Simulation summary

bare, unpassivated (110) NiAl, Co atom (bonded to 7 C, and to Al of the surface) of intact adsorbed CoCp(CO)2, adsorption density 1.08 nm⁻²
functional: PBEsol ΔSCF on r2SCAN+rVV10 geometries
remark: not checked against measurements; less sure for a transition metal in a compound
core-level Co 2p3/2 binding-energy shift (relative to Co bonded to 7 C in gaseous CoCp(CO)2, after adding the adsorbate-free surface's work function): -2.53 eV